Simulation summary

Crystal	System	Functional	on-site force constant of Ga along the softest direction [eV/Å²]	on-site force constant of Ga along the intermediate principal axis [eV/Å²]	Largest eigenvalue of the on-site force-constant matrix of Ga [eV/Å²]
beta-Ga2O3	octahedrally coordinated Ga site	DFT-r2SCAN	13.7	18.4	19.8